Computed values

| formula | symmetry | case | theory | remark | result | experimental value |
|---|---|---|---|---|---|---|
| FeNi | R-3m | (10-10)-oriented surface, 5.1 Å film | PBE | - | magnetic moment 1.78 μB per atom | - |
| GeSi6 | P1 | antimony on the germanium site (SbGe) (site 1 of 2), 1 in 4 | PET-OMat-S (machine-learned potential) | - | substitution energy 0.91 eV | - |
| Nb3BC | Pmc21 | - | PET-OMAD-S (machine-learned potential) | - | shear modulus (Hill average) 155.4 GPa; Young's modulus (Hill average) 384.2 GPa; highest zone-centre vibration of the computed cell 559.5 cm⁻¹; energy of mixing from Nb3B2 and Nb3C2 in the P4/mbm structure -20.92 meV/atom; Poisson's ratio (Hill average) 0.236; longitudinal speed of sound in a polycrystal 7.335 km/s | - |
| PdTa2S6 | C2/m | isolated sheet, 1 layer | PBE+D3(BJ) | - | formation energy -0.85 eV per atom | - |
| cotunnite-type BaH2 | - | lanthanum on the barium site (LaBa), 1 in 8 | r²SCAN | doubtful | net spin moment of the cell 0.386 μB; largest spin moment on one atom 0.052 μB | - |
| Sn4As3 | R-3m | neutral tin vacancy (VSn) (3-fold site), 28-atom cell, Sn-rich | PBEsol | - | formation energy 1.09 eV | - |
| S | P3_121 | - | r2SCANh | - | calculated widest gap near the Fermi level 3.467 eV; calculated gap between filled and empty levels 3.467 eV | S (Fddd): band gap 2.65 eV (direct) |
| AlGaO3 | R32 | neutral aluminum vacancy (VAl), 40-atom cell | r²SCAN | - | net spin moment of the cell 3 μB; largest spin moment on one atom 0.531 μB | - |